With r²SCAN, we obtain for InCu2Sc2 in P4/mbm, No. 127 a D_calc of 6.16 g/cm3, a formation energy with respect to competing phases of -36 meV per atom, a cohesion energy of 4.07 eV/atom and a density of states at the Fermi level of 0.69 per eV per atom.